When the scandium phosphide ScP (P6_3/mmc) is calculated with r²SCAN, the density is 3.294 g/cm³, the mean distance to the nearest neighbour is 2.663 Å, the lattice constant a is 3.748 Å, the lattice constant c is 12.59 Å and the mean distance from the Sc site to its 6 nearest neighbours is 2.676 Å. Experiment gives ScP (NaCl type, Fm-3m) a density of 3.365 g/cm³ (powder, x-ray density).

When Ba2CuAgC (P4/mmm) is calculated with r²SCAN, the density is 5.875 g/cm³, the mean distance to the nearest neighbour is 2.621 Å, the lattice constant a is 5.904 Å, the lattice constant c is 3.714 Å and the mean distance from the Cu site to its 2 nearest neighbours is 1.857 Å.

When TaV3Pd4 intermetallic (I4mm) is calculated with r²SCAN, the density is 10.69 g/cm³, the mean distance to the nearest neighbour is 2.597 Å, the lattice constant a is 4.433 Å, the lattice constant c is 12.01 Å, the mean distance from Ta to its 14 nearest neighbours is 2.854 Å and the mean distance from V to its 14 nearest neighbours is 2.839 Å.

We ran r²SCAN on the vanadium tin oxide VSnO4 (I4_1md) and found that its density is 5.905 g/cm³, its mean distance to the nearest neighbour is 1.939 Å, its lattice constant a is 6.512 Å, its lattice constant c is 6.197 Å, its mean distance from Sn to its 6 nearest neighbours is 2.047 Å and its mean distance from V to its 6 nearest neighbours is 1.952 Å.

When CsPbBr2Cl (Cmc2_1) is calculated with HSE06, the density is 4.652 g/cm³, the mean distance to the nearest neighbour is 3.115 Å, the lattice constant a is 4.453 Å, the lattice constant b is 14.88 Å, the lattice constant c is 11.53 Å and the mean distance from Br to its 2 nearest neighbours is 3.039 Å.

When Cd4AsP7 (P2) is calculated with r²SCAN, the density is 4.503 g/cm³, the mean distance to the nearest neighbour is 2.351 Å, the lattice constant a is 4.508 Å, the lattice constant b is 7.713 Å, the lattice constant c is 7.862 Å and the β of the conventional cell is 90.24 °.

We ran PBEsol on FrRbSe2S2 (C2/m) and found that its density is 4.682 g/cm³, its mean distance to the nearest neighbour is 2.643 Å, its lattice constant a is 8.287 Å, its lattice constant b is 4.464 Å, its lattice constant c is 10.27 Å and its β of the conventional cell is 97.89 °.

When Sc2O2IBr (C2/m) is calculated with r2SCAN+D3(BJ), the density is 4.299 g/cm³, the mean distance to the nearest neighbour is 2.366 Å, the lattice constant a is 18.99 Å, the lattice constant b is 3.792 Å, the lattice constant c is 7.115 Å and the β of the conventional cell is 97.52 °.

When TiIr2In intermetallic (Fm-3m) is calculated with r²SCAN, the density is 14.29 g/cm³, the mean distance to the nearest neighbour is 2.744 Å, the lattice constant a is 6.336 Å and the mean distance from the Ir site to its 8 nearest neighbours is 2.744 Å.

We ran r²SCAN on Ge2Sn (I41/amd) and found that its density is 5.451 g/cm³, its mean distance to the nearest neighbour is 2.554 Å, its lattice constant a is 4.227 Å, its lattice constant c is 18.00 Å and its mean distance from the Sn site to its 4 nearest neighbours is 2.633 Å.

We ran r²SCAN on TaMo7 (P4/mmm) and found that its density is 11.14 g/cm³, its mean distance to the nearest neighbour is 2.738 Å, its lattice constant a is 4.476 Å, its lattice constant c is 6.347 Å and its mean distance from the Mo site to its 8 nearest neighbours is 2.742 Å.

We ran r²SCAN on Hf2WPt intermetallic (Fm-3m) and found that its density is 17.05 g/cm³, its mean distance to the nearest neighbour is 2.855 Å, its lattice constant a is 6.594 Å and its mean distance from the W site to its 8 nearest neighbours is 2.855 Å.

We ran r²SCAN on Ir3PtRh4 intermetallic (R-3m) and found that its density is 17.44 g/cm³, its mean distance to the nearest neighbour is 2.709 Å, its lattice constant a is 5.419 Å, its lattice constant c is 13.29 Å, its mean distance from Ir to its 12 nearest neighbours is 2.711 Å and its mean distance from Pt to its 12 nearest neighbours is 2.711 Å.

When the tin bromide SnBr2 (C2/m) is calculated with r2SCAN+rVV10, the density is 4.941 g/cm³, the mean distance to the nearest neighbour is 2.887 Å, the lattice constant a is 13.15 Å, the lattice constant b is 4.261 Å, the lattice constant c is 10.03 Å and the β of the conventional cell is 91.86 °. When SnBr2 (Pnma) is measured, the density is 4.92 g/cm³.

When YLuSi2O7 (C2) is calculated with r²SCAN, the density is 5.106 g/cm³, the mean distance to the nearest neighbour is 1.735 Å, the lattice constant a is 6.824 Å, the lattice constant b is 8.901 Å, the lattice constant c is 4.728 Å and the β of the conventional cell is 101.9 °.

We ran r²SCAN on NiSn2 intermetallic (Fm-3m) and found that its density is 8.175 g/cm³, its mean distance to the nearest neighbour is 2.693 Å, its lattice constant a is 6.220 Å and its mean distance from the Ni site to its 8 nearest neighbours is 2.693 Å.

We ran r²SCAN on the lanthanum iron molybdenum carbide LaFeMoC2 (I-4m2) and found that its density is 7.625 g/cm³, its mean distance to the nearest neighbour is 2.272 Å, its mean distance from Fe to its 4 nearest neighbours is 2.099 Å and its mean distance from Mo to its 4 nearest neighbours is 2.099 Å.

We ran r²SCAN on the barium zinc cadmium antimonide Ba3ZnCdSb4 (Cm) and found that its density is 5.734 g/cm³, its mean distance to the nearest neighbour is 3.061 Å, its lattice constant a is 18.01 Å, its lattice constant b is 4.848 Å, its lattice constant c is 7.739 Å and its β of the conventional cell is 112.6 °.

When TeSeO4 (Pmc2_1) is calculated with r2SCAN+D3(BJ), the density is 5.084 g/cm³, the mean distance to the nearest neighbour is 1.750 Å, the lattice constant a is 5.218 Å, the mean distance from Se to its 3 nearest neighbours is 1.733 Å and the mean distance from Te to its 3 nearest neighbours is 1.922 Å. When TeSeO4 (Cc) is measured, the density is 4.927 g/cm³ (X-ray diffraction).

When Mo3IrAgAl3 intermetallic (P3m1) is calculated with r²SCAN, the density is 8.458 g/cm³, the mean distance to the nearest neighbour is 2.601 Å, the lattice constant a is 4.316 Å, the lattice constant c is 8.139 Å and the mean distance from the Ag site to its 8 nearest neighbours is 2.708 Å.

We ran r²SCAN on Hg4CdS5 (R3m) and found that its density is 6.890 g/cm³, its mean distance to the nearest neighbour is 2.560 Å, its lattice constant a is 4.187 Å, its lattice constant c is 51.20 Å and its mean distance from the Cd site to its 4 nearest neighbours is 2.549 Å.

When B5PAs2Sb2 (Imm2) is calculated with r²SCAN, the density is 5.342 g/cm³, the mean distance to the nearest neighbour is 2.069 Å, the lattice constant a is 3.472 Å, the lattice constant b is 17.34 Å, the lattice constant c is 4.941 Å and the mean distance from the B site to its 4 nearest neighbours is 2.134 Å.

We ran r²SCAN on Ta3Ir intermetallic (Pm-3n) and found that its density is 17.98 g/cm³, its mean distance to the nearest neighbour is 2.646 Å, its lattice constant a is 5.140 Å and its mean distance from the Ir site to its 12 nearest neighbours is 2.873 Å.

When Ti2Si3 (Fdd2) is calculated with r²SCAN, the density is 4.254 g/cm³, the mean distance to the nearest neighbour is 2.496 Å, the lattice constant a is 8.504 Å, the lattice constant b is 12.64 Å, the lattice constant c is 5.228 Å and the mean distance from the Ti site to its 9 nearest neighbours is 2.687 Å.

When TaS2IBr (P-1) is calculated with r2SCAN+D3(BJ), the density is 5.659 g/cm³, the mean distance to the nearest neighbour is 2.439 Å, the lattice constant a is 6.591 Å, the lattice constant b is 6.785 Å, the lattice constant c is 7.682 Å and the mean distance from the Ta site to its 9 nearest neighbours is 2.683 Å.

We ran r²SCAN on the strontium platinum silicide SrPt3Si2 (P6/mmm) and found that its density is 11.39 g/cm³, its mean distance to the nearest neighbour is 2.627 Å, its lattice constant a is 5.760 Å, its lattice constant c is 3.699 Å and its mean distance from the Si site to its 6 nearest neighbours is 2.487 Å.

When L12 Ni3Sn (Pm-3m) (-0.8% uniaxial strain along [001]) is calculated with r²SCAN, the density is 9.780 g/cm³, the mean distance to the nearest neighbour is 2.601 Å, the shortest distance from Ni to its first shell of neighbours is 2.601 Å, the longest distance from Ni to its first shell of neighbours is 2.615 Å and the mean transverse strain is 0.282 %.

When Ba3SrZn2P2Sb2 (Pm) is calculated with r²SCAN, the density is 4.673 g/cm³, the mean distance to the nearest neighbour is 2.681 Å, the lattice constant a is 7.784 Å, the lattice constant b is 4.553 Å, the lattice constant c is 9.805 Å and the β of the conventional cell is 106.9 °.

We ran r²SCAN on Zr2AlIn intermetallic (I4/mmm) and found that its density is 6.533 g/cm³, its mean distance to the nearest neighbour is 3.075 Å, its lattice constant a is 4.359 Å, its lattice constant c is 8.675 Å and its mean distance from the Al site to its 12 nearest neighbours is 3.077 Å.

When PtTeClF (P-1) is calculated with rVV10, the density is 7.327 g/cm³, the mean distance to the nearest neighbour is 2.305 Å, the lattice constant a is 3.931 Å, the lattice constant b is 6.732 Å, the lattice constant c is 6.767 Å and the mean distance from Cl to its nearest neighbour is 2.501 Å.

When Ta8CuRuRh2 intermetallic (I4/mmm) is calculated with r²SCAN, the density is 15.22 g/cm³, the mean distance to the nearest neighbour is 2.757 Å, the lattice constant a is 4.563 Å, the lattice constant c is 19.06 Å and the mean distance from the Ta site to its 14 nearest neighbours is 2.968 Å.

We ran HSE06 on RbCaSbCl6 (P312) and found that its density is 2.431 g/cm³, its mean distance to the nearest neighbour is 2.752 Å, its lattice constant a is 7.093 Å and its mean distance from the Cl site to its 2 nearest neighbours is 2.707 Å.